DFT results

With DFT (r2SCAN), we obtain for manganese substituting for zirconium in ordered Hf0.5Zr0.5O2 (space group Cmmm) a manganese Bader net charge at a total defect charge of +2 of 2.09 e, a manganese Bader net charge at a total defect charge of 0 of 2.04 e, a manganese Bader net charge at a total defect charge of -1 of 1.87 e and a manganese Bader net charge at a total defect charge of -2 of 1.57 e.